Calculated properties

Nb2Cr3Mn (P63/mmc) by DFT-r2SCAN -> computed band gap 0.0 eV
CsTaI6 (C2/c, No. 15) by DFT-HSE06 -> computed band gap 1.6 eV
Mg2Ag6Zn3 (C2/m, No. 12) by DFT-r2SCAN -> computed band gap 0.0 eV
KTl2UTe4 (P2/m) by DFT-HSE06 -> computed band gap 0.0 eV
C6H10O (P2_12_12_1, No. 19) by DFT-HSE06 -> computed band gap 5.4 eV
NaCl-type NpSe by DFT-HSE06 -> computed band gap 0.0 eV
Ba3YSn2O9 (P-3m1, No. 164) by DFT-HSE06 -> computed band gap 0.0 eV
ZrCu2Al2 (I4/mmm) by DFT-r2SCAN -> computed band gap 0.0 eV
In2ZrCl5F (I4mm, No. 107) by r²SCAN+rVV10 -> computed band gap 2.7 eV
NaCaOF (P4/mmm, No. 123) by DFT-r2SCAN -> computed band gap 4.2 eV
Sr4AlIrO8 (P2_1/c, No. 14) by DFT-r2SCAN -> computed band gap 0.0 eV
Ba2SrB2S6 (C2/m, No. 12) by DFT-HSE06 -> computed band gap 3.1 eV
Y2Ti2O7 (P2_1, No. 4) by DFT-HSE06 -> computed band gap 4.7 eV
Mg3Au2Ge (P4/mmm, No. 123) by DFT-HSE06 -> computed band gap 0.0 eV
AgZnGa2 (C2/c, No. 15) by DFT-r2SCAN -> computed band gap 0.0 eV
Tl4NpO5 (I4/m, No. 87) by DFT-HSE06 -> computed band gap 2.5 eV
Eu2H2BrCl (P4mm, No. 99) by DFT-HSE06 -> computed band gap 2.4 eV
TiSiTe6 (C2/m, No. 12) by DFT-HSE06 -> computed band gap 0.6 eV
Na3NdAc2Te6 (C2/m, No. 12) by r²SCAN+rVV10 (remark: 4f levels left out) -> computed band gap 1.7 eV
TbPt2Ge2 (P4/nmm, No. 129) by DFT-r2SCAN (remark: 4f levels left out) -> computed band gap 0.0 eV
Ba2SrMoO6 (I4/m, No. 87) by DFT-HSE06 -> computed band gap 3.6 eV
Sr2Cu2ZrS5 (C2/m, No. 12) by DFT-HSE06 -> computed band gap 0.9 eV
CuN4S4Cl2 (Pnma, No. 62) by DFT-HSE06 -> computed band gap 2.7 eV
C10H10Cl2 (P2_1, No. 4) by DFT-HSE06 -> computed band gap 4.7 eV
Rb4CrS4 (P4_2/nmc, No. 137) by DFT-HSE06 -> computed band gap 2.3 eV
BaAg2RuCl8 (P-1, No. 2) by DFT-HSE06 -> computed band gap 0.9 eV
Y2Ni4CuSb3 (P-4m2, No. 115) by DFT-r2SCAN -> computed band gap 0.0 eV
KBiSnS3 (P2_1/m, No. 11) by DFT-HSE06 -> computed band gap 1.9 eV
Ca5(PO4)3Cl (P6_3/m, No. 176) by DFT-HSE06 -> computed band gap 7.2 eV
LaSc (P4/mmm, No. 123) by DFT-r2SCAN -> computed band gap 0.0 eV
RbBaCrF6 (Imma, No. 74) by r²SCAN+U -> computed band gap 2.9 eV
C13H12AlCl3N2 (P-1, No. 2) by DFT-HSE06 -> computed band gap 4.0 eV